Simulation summary

r2SCAN+rVV10 run on melt-quenched amorphous SiO₂-SrO-B₂O₃-Al₂O₃ (molar ratio 66.3:19.4:8.6:5.7) (remark: a learned potential made the glass) finished: average bond length = 1.871 Å, formation energy = -3.012 eV per atom
r2SCAN+rVV10 run on melt-quenched amorphous Si₀.₃₉Mg₀.₃₅B₀.₂₆O₁.₀₇N₀.₃ (remark: a learned potential made the glass) finished: average bond length = 1.781 Å, formation energy = -2.443 eV per atom